DFT results

| Formula | Symmetry | System | Functional | Result |
|---|---|---|---|---|
| monoclinic CaLa2SnO6 | P2_1/c | temperature: 300 | r2SCAN meta-GGA | LTC in the direction of easiest heat flow at 300 K from the phonon Boltzmann equation at the r2SCAN level 3.35 W/m-K; isotope-pure κ_ph at T = 300 K, averaged over directions (BTE, r2SCAN) 3.08 W/m-K; four-phonon scattering fraction for heat-carrying modes at 300 K from the Boltzmann transport equation with r2SCAN 11 %; Λ at κ_cum/κ_L = 0.5 (r2SCAN phonon BTE, 300 K) 45.7 nm |
| tetragonal Ni2PtGe | I4/mcm | - | DFT (PBE) | cell volume per atom 13.0 A^3/atom |